| crystal | case | functional | Ce–O (ligand sulfuryl) Wiberg bond order | smallest Ce–O(water) Wiberg bond index (WBI) | max Wiberg BO for Ce–aqua bonds |
|---|---|---|---|---|---|
| aqueous [Ce(HSO4)(H2O)8]³⁺ | tricapped trigonal prismatic, singlet, ligand bound by 1 sulfuryl O, protonated at sulfuryl O; ligand, in any protonation state: sulfate | ωB97M-V/SMD//B3LYP-D4 with no outer waters | 0.66 | 0.34 | 0.49 |